| Crystal | Space group | Case | Method | Remark | Result |
|---|---|---|---|---|---|
| Hf2GeB2 | P-6m2 | - | r2SCAN meta-GGA | - | enthalpy of formation -0.9 eV/atom |
| Ga5SbAs4 | I-4 | - | HSE06 hybrid DFT | - | theoretical band gap 1.3 eV |
| ScTa24As16S16 | Pm | species: O2 | r2SCAN meta-GGA | - | −ΔE_rxn for O2 uptake 7.95 eV per molecule; relative mass taken up as O2 in the first step 1.0 % |
| MgNiSi2O6 | P21/c | (110) surface plane | r2SCAN+U | - | γ_surf 1.1 J m-2 |
| CsHf2Te3 | P-6m2 | (10-10) surface plane | r2SCAN meta-GGA | - | γ_surf 0.4 J m-2 |
| Ag12Al5B | Amm2 | - | r2SCAN meta-GGA | - | magnetic moment 0.0 μB/atom |
| Sc2Ru4SnTe | P4/mmm | (111) surface plane | r2SCAN meta-GGA | - | work function Φ 3.7 eV |
| CoNiAl2 | Fm-3m | (111) surface plane | r2SCAN meta-GGA | - | work function Φ 4.6 eV |
| AgCoO2 (silver cobaltite) | P63/mmc | - | r2SCAN+U+rVV10 | - | enthalpy of formation -0.9 eV/atom |
| Ba4Tb8Rh12Ir11 | P2/m | - | r2SCAN meta-GGA | 4f moments left out | magnetic moment 0.0 μB/atom |
| Ti10Si3B17 | Cmcm | - | DFT (PBEsol) | - | modulus of rigidity 225 GPa; tensile modulus 512 GPa |
| Ta2Ru4SnGe | P4/mmm | (112) surface plane | r2SCAN meta-GGA | - | work function Φ 4.4 eV |
| Th2N2Te | I4/mmm | - | DD-r2SCANH with spin-orbit coupling | - | energy by which the lowest direct gap exceeds the band gap with the DD-r2SCANH functional 0.06 eV |
| Ta4AgSe2 | I4/mmm | - | r2SCAN+rVV10 | - | D_calc 12.97 g/cm^3; energy relative to competing phases 141 meV per atom; atomisation energy per atom 6.31 eV/atom; total density of states (TDOS) at EF 0.44 per eV per atom |
| AuAl | P21/c | (101) surface | r2SCAN meta-GGA | - | work function Φ 4.5 eV |
| Cs2BaSc9Hf6N18 | P-31m | (0001) surface | r2SCAN meta-GGA | - | γ_surf 1.9 J m-2 |